Simulation summary

When Sc2PSe [Pmmn, orthorhombic] ((001) biaxial strain, ε = -0.75%) is calculated with r2SCAN, the cell parameter a is 3.769 angstrom, the length of lattice vector b is 5.325 angstrom, the cell length c is 7.740 angstrom, the ρ is 4.273 g/cm3, the nearest-neighbor distance averaged over all atoms is 2.604 angstrom and the shortest P–neighbor distance in the first coordination shell is 2.567 angstrom.
We ran r2SCAN on Au4Y4SiGe3 [Cm, monoclinic] and found that its cell parameter a is 16.82 angstrom, its length of lattice vector b is 4.382 angstrom, its cell length c is 7.597 angstrom, its ρ is 9.234 g/cm3, its nearest-neighbor distance averaged over all atoms is 2.706 angstrom and its conventional unit cell angle β is 116.8 deg.
When InLuSr2Te4 [P2/m, monoclinic] (at 1 gigapascals) is calculated with r2SCAN, the cell parameter a is 7.747 angstrom, the length of lattice vector b is 4.557 angstrom, the cell length c is 8.143 angstrom, the ρ is 5.945 g/cm3, the nearest-neighbor distance averaged over all atoms is 3.150 angstrom and the shortest In–neighbor distance in the first coordination shell is 3.231 angstrom.
When Zr2CoGe2 [C2/m] (at 15 GPa) is calculated with r2SCAN, the cell parameter a is 9.643 angstrom, the length of lattice vector b is 3.857 angstrom, the cell length c is 9.355 angstrom, the ρ is 8.314 g/cm3 and the nearest-neighbor distance averaged over all atoms is 2.444 angstrom.
When Sn2HgCdCu4Te8 [Amm2, orthorhombic] (at 2 gigapascals) is calculated with r2SCAN, the cell parameter a is 8.747 angstrom, the length of lattice vector b is 8.729 angstrom, the cell length c is 12.22 angstrom, the ρ is 6.496 g/cm3, the nearest-neighbor distance averaged over all atoms is 2.610 angstrom and the shortest Cu–neighbor distance in the first coordination shell is 2.546 angstrom.
When SnNiCaGe2 [I4mm, tetragonal] is calculated with PBEsol, the cell parameter a is 4.399 angstrom, the cell length c is 10.17 angstrom, the ρ is 6.121 g/cm3 and the nearest-neighbor distance averaged over all atoms is 2.553 angstrom.
We ran r2SCAN on Mo3W2Ta3 [Immm, orthorhombic] (+0.8% axial strain in the [010] direction) and found that its cell parameter a is 3.199 angstrom, its length of lattice vector b is 4.561 angstrom, its cell length c is 18.13 angstrom, its ρ is 15.04 g/cm3, its nearest-neighbor distance averaged over all atoms is 2.731 angstrom and its shortest W–neighbor distance in the first coordination shell is 2.691 angstrom.
When SnAg2SrS4 [I222, orthorhombic] is calculated with HSE06, the cell parameter a is 6.893 angstrom, the length of lattice vector b is 7.224 angstrom, the cell length c is 7.812 angstrom, the ρ is 4.699 g/cm3, the nearest-neighbor distance averaged over all atoms is 2.512 angstrom and the shortest Sr–neighbor distance in the first coordination shell is 3.179 angstrom.
We ran r2SCAN on GaIn4As3Sb2 [Imm2, orthorhombic] ((010) biaxial strain, ε = +0.75%) and found that its cell parameter a is 4.003 angstrom, its length of lattice vector b is 5.818 angstrom, its cell length c is 21.14 angstrom, its ρ is 6.728 g/cm3, its nearest-neighbor distance averaged over all atoms is 2.804 angstrom and its shortest As–neighbor distance in the first coordination shell is 2.650 angstrom.
We ran r2SCAN on Ti2Co7 [Fmmm] (remark: doubtful) and found that its cell parameter a is 4.444 angstrom, its length of lattice vector b is 8.277 angstrom, its cell length c is 11.73 angstrom, its ρ is 7.825 g/cm3 and its nearest-neighbor distance averaged over all atoms is 2.342 angstrom.
We ran HSE06 on ordered Ga0.2Al0.8N [I4/m, tetragonal] and found that its cell parameter a is 6.439 angstrom, its cell length c is 4.068 angstrom, its ρ is 4.878 g/cm3, its nearest-neighbor distance averaged over all atoms is 2.008 angstrom, its shortest Al–neighbor distance in the first coordination shell is 2.001 angstrom and its distance from aluminum to the furthest atom in its first coordination sphere is 2.044 angstrom.
In the lab, Kr (Fm-3m) shows a = 5.71 Å (fcc, 92 K). In the lab, Kr (solid, Fm-3m) shows a density of 2.8 g/cm³. We ran HSE06+D3 on Kr [Fm-3m, cubic] and found that its cell parameter a is 6.021 angstrom, its ρ is 2.550 g/cm3, its nearest-neighbor distance averaged over all atoms is 4.257 angstrom, its shortest Kr–neighbor distance in the first coordination shell is 4.257 angstrom and its distance from krypton to the furthest atom in its first coordination sphere is 4.257 angstrom.
We ran r2SCAN on GaCu2BaS4 [I-42m, tetragonal] and found that its cell parameter a is 6.409 angstrom, its cell length c is 8.216 angstrom, its ρ is 4.551 g/cm3 and its nearest-neighbor distance averaged over all atoms is 2.411 angstrom.
We ran r²SCAN+D3(BJ) on CSe2 [P42/mnm, tetragonal] (at 1.5 gigapascals) (remark: doubtful) and found that its cell parameter a is 5.203 angstrom, its cell length c is 5.776 angstrom and its relative volume variation is -15.91 %.
When V2PtS6 [C2/m, monoclinic] is calculated with r²SCAN+D3(BJ), the cell parameter a is 11.69 angstrom, the length of lattice vector b is 3.068 angstrom, the cell length c is 9.625 angstrom, the ρ is 5.199 g/cm3, the nearest-neighbor distance averaged over all atoms is 2.342 angstrom and the conventional unit cell angle β is 115.1 deg.
We ran r2SCAN on Ruddlesden-Popper Zr3Ba4S10 [I4/mmm, tetragonal] and found that its cell parameter a is 5.021 angstrom, its cell length c is 35.76 angstrom, its ρ is 4.213 g/cm3 and its nearest-neighbor distance averaged over all atoms is 2.697 angstrom.